Simulation summary

* an isolated pair of neutral Al and Ni atoms, lowest electronic state found, classical scattering by the repulsive part of the potential, by centre-of-mass energy: scalar-relativistic PBE0 (remark: not checked against measurements) elastic momentum-transfer cross section Q_m at 100 eV 2.80 Å², elastic momentum-transfer cross section Q_m at 300 eV 1.70 Å², elastic momentum-transfer cross section Q_m at 1000 eV 0.824 Å², elastic momentum-transfer cross section Q_m at 3000 eV 0.379 Å²
* bare Ru(0001) following hydrogen adsorption, 23.8 × 10¹⁴ cm⁻² H added, 0.76 nm² surface cell: rev-vdW-DF2//r²SCAN+rVV10 (remark: r2SCAN+rVV10 missed its lab check on level shifts) work function (WF) 4.86 eV, work function change relative to the unmodified surface -0.37 eV